Computed values

When a surface Hf atom (bonded to 6 O, and to O of the adsorbate; 1.9 Å below the adsorbate-free surface's top heavy atom; one of 4 alike) beside intact adsorbed Cr(CO)6 on hydroxylated m-HfO2(-111) slab with 2.3 singly coordinated and 2.3 bridge-bonded OH groups per nm² of surface (0.76 nm⁻² coverage) is calculated with r2SCAN ΔSCF on r2SCAN+rVV10 geometries (remark: its lab check passed, but had no case like this; a bond of the surface opens; less sure, as electrons probably drifted into a level that the hole pulls down; less sure for a transition metal in a compound), the Hf 4f7/2 CLS relative to the substrate component is 0.08 eV and the final-state component of the Hf 4f7/2 CLS (referenced to the substrate line) is 0.03 eV.

When a Hf atom (in C4H13HfN2O; bonded to 2 N and O, and to 3 O of the surface) of the adsorbed product of the step O-Hf(NMe2)3* + H2O → O-Hf(NMe2)2(OH)* + HNMe2 (earlier: Hf(NMe2)4 binds at O-H and loses NMe2 as HNMe2) on hydroxylated monoclinic ZrO2 (001) facet with 7.5 μ-OH groups per nm² (0.93 nm⁻² coverage) is calculated with PBEsol ΔSCF on r2SCAN+rVV10 geometries (remark: not checked against measurements; the product may have lower forms; less sure for a transition metal in a compound), the Hf 4f7/2 BE shift vs. Hf coordinated by 4 N in a free TDMAH molecule is 0.38 eV.

We ran PBEsol ΔSCF on r2SCAN+rVV10 geometries on a Hf atom (bonded to 4 N, and to 2 N of the surface) of intact adsorbed Hf(NEtMe)4 on clean AlN(10-10) surface (0.59 nm⁻² coverage) (remark: not checked against measurements; partly dissociated, with a bond stretched by over 18%; at best metastable, as a reacted form is lower; less sure for a transition metal in a compound) and found that its ΔE_B(Hf 4f7/2) relative to Hf with 4 N nearest neighbors in gas-phase Hf(NEtMe)4 is 1.45 eV.

When a Hf atom (in C8H19HfN2O2; bonded to 2 N and 2 O, and to 2 O of the surface) of the adsorbed product of the step O-Hf(NEtMe)3* + AcOH → O-Hf(NEtMe)2(OAc)* + HNEtMe (earlier: Hf(NEtMe)4 binds at O-H and loses NEtMe as HNEtMe) on α-cristobalite SiO2(101) with 4.9 Q³ silanols/nm² (0.61 nm⁻² coverage) is calculated with PBEsol ΔSCF on r2SCAN+rVV10 geometries (remark: not checked against measurements; the product may have lower forms; less sure for a transition metal in a compound), the ΔE_B(Hf 4f7/2) relative to Hf with 4 N nearest neighbors in gas-phase Hf(NEtMe)4 is 0.92 eV.

We ran PBEsol ΔSCF on r2SCAN+rVV10 geometries on a Hf atom (in C6H18HfN3; bonded to 3 N, and to 2 O of the surface) of the adsorbed product of the step Hf(NMe2)4 → Hf(NMe2)3* + NMe2* on bare β-Ga2O3(010) (coverage 0.73 per nm²) (remark: not checked against measurements; the surface is metastable, as it has a lower form; the product may have lower forms; less sure for a transition metal in a compound) and found that its Hf 4f7/2 BE shift vs. Hf coordinated by 4 N in a free TDMAH molecule is 1.68 eV.

When a Hf atom (in C6H17HfN3; bonded to 3 N, and to 2 N of the surface) of reacted Hf(NMe2)4 (split into C6H17HfN3 (on N and Si), H (on N) and C2H6N (on Si)) on bare (10-10) face of beta-Si3N4 (0.76 nm⁻² coverage) is calculated with HSE06 ΔSCF on r2SCAN+rVV10 geometries (remark: not checked against measurements; other products may be lower; less sure, as electrons probably drifted into a level that the hole pulls down; less sure for a transition metal in a compound), the Hf 4f7/2 BE shift vs. Hf coordinated by 4 N in a free TDMAH molecule is 1.93 eV.